Simulation summary

| Compound | Space group | Method | Remark | Energy relative to the Pmma order [meV/atom] |
|---|---|---|---|---|
| SiGe | Cm | DFT (PBEsol) | - | 0.753 |
| PbSnO2 | #99 | SevenNet-l3i5 (machine-learned potential) | doubtful: it includes the strain energy of another functional's geometry | 7.583 |